A Si atom (bonded to 3 C at 2.13 to 2.18 Å and 3 Si at 2.49 to 2.56 Å; 1.2 Å from the defect's centre; 3.4 Å into the 4H-SiC from the interface at the Si face (0001) of 4H-SiC) at a C vacancy (charge -2; 3.8 Å into the 4H-SiC from the interface at the Si face (0001) of 4H-SiC) in a stack of SiO2 on the polar faces of 4H-SiC was studied in HSE06 ΔSCF (remark: atoms' shifts narrowly missed their lab check; one small model of the interface; the frozen core made Si's shifts 12% too large in test molecules), where its Si 2p core-level shift (CLS) referenced to the average binding energy inside the 4H-SiC with the defect absent equals -1.25 eV.